DFT results

We ran DFT-HSE06 on the (010) facet of ordered Mg$_{0.5}$Cd$_{0.5}$S [No. 59] (thickness t = 13.2 Å) and found that its electron affinity (EA) is 3.65 eV.

When antimony on the germanium site (site 2 of 13) in ordered Ge$_{6.5}$Si$_{0.5}$C [No. 1] (substitution level 1/26) is calculated with PET-OMAD-S (machine-learned potential) (remark: doubtful: the cell isn't fully relaxed), the substitutional energy is 0.52 eV.

We ran DFT-PBEsol on the (101) facet of GaZn$_4$Ca$_5$ [No. 123] (thickness t = 10.6 Å) and found that its DOS within ~0.2 eV of E$_F$ is 0.601 states/eV per atom.

We ran SevenNet-0+D3(BJ) (machine-learned potential) on a neutral scandium-site vacancy (site 3 of 3) in Sc$_3$YC$_2$S$_2$ [No. 156] (32-atom supercell, referenced to the pure elements) and found that its formation enthalpy is 6.42 eV.

We ran DFT-PBEsol on a neutral S-on-Re antisite in MoReS2Te2 [Imm2] (24-atom cell, from the pure elements) and found that its formation enthalpy is 2.73 eV.

We ran PET-OMat-S (machine-learned potential) on the (100) facet of MoV$_2$O$_6$ [No. 136] (thickness t = 7.0 Å) and found that its surface energy per unit area is 1.14 J/m^2.

We ran GAM on a neutral boron interstitial in Mo$_3$Nb$_2$ [No. 166] (35-atom supercell, Nb-rich conditions) (remark: doubtful: it includes the strain energy of another functional's geometry) and found that its formation enthalpy is 1.62 eV.

When the (001) facet of Mn$_2$Ge [No. 139] (thickness t = 6.1 Å) is calculated with DFT (LDA), the DOS within ~0.2 eV of E$_F$ is 0.973 states/eV per atom, the degree of spin polarisation around E$_F$ is 21.40 % and the max. atomic spin moment m$_s$ is 2.417 Bohr magnetons.

When a neutral copper-site vacancy in MnCu$_3$LiSe$_4$ [No. 215] (supercell size: 36 atoms) is calculated with DFT-HSE06, the total magnetic moment per cell is 11 Bohr magnetons and the max. atomic spin moment m$_s$ is 4.072 Bohr magnetons.

We ran DFT-r2SCAN on Li substituting for Au in Sr2Pt3AuSi4 [P-4m2] (1 in 4) and found that its unit-cell edge length a is 4.341 Å, its cell parameter along the c axis is 9.892 Å, its mean distance between the dopant and its 4 nearest neighbours is 2.585 Å and its ΔV$_{atom}$/V$_{atom}$ is -0.160 %.

When a neutral He interstitial in Pd2SnSe3 [P-3] (36-atom cell) is calculated with optB88-vdW, the DOS within ~0.4 eV of E$_F$ is 0.489 states/eV per atom.

We ran DFT-r2SCAN on the (010) facet of Zn$_2$Y$_3$Si$_4$ [No. 12] (thickness t = 8.1 Å) and found that its surface energy per unit area is 1.31 J/m^2.

We ran DFT-r2SCAN on In$_2$CuTe$_4$ [No. 111] and found that its unit-cell edge length a is 6.074 Å, its cell parameter along the c axis is 6.302 Å, its ρ is 5.740 g/cm³, its mean nearest-neighbour distance is 2.651 Å and its In–neighbour distance averaged over the 4 closest atoms is 2.804 Å.

When Ge$_2$SnN$_4$ [No. 160] is calculated with SevenNet-0 (machine-learned potential), the polycrystalline shear modulus in the Voigt-Reuss-Hill approximation is 85.73 GPa, the VRH-averaged elastic modulus E is 222.5 GPa, the elastic constant C$_{11}$ is 322.3 GPa, the elastic constant C$_{12}$ is 131.4 GPa, the elastic constant C$_{13}$ is 101.1 GPa and the elastic constant C$_{33}$ is 338.0 GPa.

When Ca$_2$SrN$_2$ [No. 164] is calculated with DFT-PBEsol, the elastic constant C$_{13}$ is 52.63 GPa, the elastic constant C$_{33}$ is 74.70 GPa, the elastic constant C$_{44}$ is 49.41 GPa, the polycrystalline Poisson's ratio ν (Hill average) is 0.309, the aggregate compressional wave velocity V$_P$ is 5.521 km/s and the polycrystalline transverse sound velocity is 2.905 km/s.

When the (010) facet of Li$_2$TiO$_3$ (lithium metatitanate) [No. 15] (thickness t = 4.3 Å) is calculated with HSEsol, the electron affinity (EA) is 3.32 eV.

When the (100) facet of VTi$_2$C$_3$ [No. 139] (thickness t = 7.5 Å) is calculated with PBEsol+DMFT, the largest long-lived d-shell local moment in the paramagnetic state is 0.129 Bohr magnetons, the largest instantaneous d-electron local moment is 1.748 Bohr magnetons and the quasiparticle mass renormalization is 1.113.

When neutral sulfur on the tin site (site 5 of 8) in ordered Sn$_{0.8}$Ge$_{0.2}$S$_{0.9}$Se$_{0.1}$ [No. 1] (supercell size: 40 atoms) is calculated with DFT-HSE06 (remark: doubtful: the k-points may have missed a band edge, or a crossing of bands), the calculated occupied-unoccupied gap is 0.030 eV.

We ran DFT-PBEsol on the (100) surface of BaNbRhAs2 [I-4m2] (8.2 Å film) and found that its DOS within ~0.2 eV of E$_F$ is 0.741 states/eV per atom.

When zinc on the nitrogen site in CuBC$_4$N$_4$ (copper(I) tetracyanoborate) [No. 215] (substitution level 1/16) is calculated with DFT-HSE06, the unit-cell edge length a is 5.510 Å, the average distance from the dopant atom to the nearest neighboring atom is 1.882 Å and the ΔV$_{atom}$/V$_{atom}$ is 3.935 %.

We ran DFT-r2SCAN on rhenium on the germanium site in La$_2$MgGeO$_6$ [No. 148] (substitution level 1/4) and found that its calculated occupied-unoccupied gap is 1.771 eV.

We ran DFT-r2SCAN on a neutral lithium-site vacancy in AgSr$_2$LiO$_4$ [No. 123] (supercell size: 32 atoms) (remark: doubtful: the moment doesn't fit the electron count, so bands are partly filled on this k-mesh) and found that its total magnetic moment per cell is 0.777 Bohr magnetons and its max. atomic spin moment m$_s$ is 0.127 Bohr magnetons.

We ran DFT-PBEsol on the (001) facet of ordered Si$_{0.5}$Sn$_{0.5}$ [No. 69] (H-terminated 5.5 Å slab) and found that its γ (relative to bulk and molecular H$_2$) is 0.741 J/m^2.

We ran DFT-r2SCAN on the (10-10) facet of Sn$_3$AuCa$_3$Ge$_2$ [No. 189] (thickness t = 19.6 Å) and found that its surface energy per unit area is 0.54 J/m^2.